First-principles data

| compound | symmetry | system | functional | shear modulus [GPa] | Young's modulus [GPa] |
|---|---|---|---|---|---|
| FeAl(BO$_{3}$)$_{2}$ | R32 | - | r2SCAN+U | 124 | 311 |
| GeMo$_{4}$Se$_{8}$ | F-43m | - | r2SCAN+rVV10 | 51 | 128 |
| Sc3Se4 | Cmmm | - | r2SCAN+rVV10 | 48 | 116 |
| Mn4AlSi3 | R3 | - | r²SCAN | 83 | 213 |
| Mg$_{3}$TiO$_{3}$N | P4/mmm | - | r²SCAN | 152 | 360 |
| MgCdSi$_{2}$As$_{4}$ | I-4 | - | r²SCAN | 34 | 86 |
| HfZr2O3 | P-62m | - | r²SCAN | 131 | 327 |
| NaBaAgSiTe$_{4}$ | I-4 | - | r²SCAN | 11 | 29 |
| CsPt$_{10}$As$_{3}$ | Amm2 | - | r²SCAN | 43 | 113 |
| Zn$_{2}$GaAs$_{5}$ | I-42m | no spin | r²SCAN | 39.5 | 99.3 |
| HfCuSn | P6$_{3}$mc | - | r²SCAN | 66 | 167 |
| ZnBeO$_{2}$ | Pna2$_{1}$ | - | r²SCAN | 88 | 228 |
| LiNiSi | Pnma | - | r²SCAN | 32 | 87 |
| Ba$_{2}$CuO$_{3}$ | Immm | - | r2SCAN+U | 41 | 107 |
| PbSe$_{4}$ | P2$_{1}$ | - | r2SCAN+rVV10 | 10 | 27 |
| NiBe$_{3}$ | P2$_{1}$/m | - | r²SCAN | 72 | 188 |